First-principles data

GGA-PBEsol gives trigonal Pt3Au2Cu [P-3m1] (uniaxially strained by -1.5% along [1-100]) a lowest zone-center optical phonon frequency (negative if imaginary) of 28.77 cm-1.
PET-OMAD-S (machine-learned potential) gives rhombohedral BaAuZn2 [R3m] a lowest zone-center optical phonon frequency (negative if imaginary) of 54.07 cm-1.
EAM (force field) gives orthorhombic MgPd5 [Cmmm] (+2.4% (001) biaxial strain, out-of-plane dimension fixed) a lowest zone-center optical phonon frequency (negative if imaginary) of 71.11 cm-1.
GGA-PBEsol predicts that tetragonal LiCd2AlSe4 [I-4] (at 2 gigapascals) has a lowest zone-center optical phonon frequency (negative if imaginary) of 43.89 cm-1, an average electronic part of the relative permittivity of 6.204, a n∞ (orientational average) of 2.491 and a ne − no of -0.038.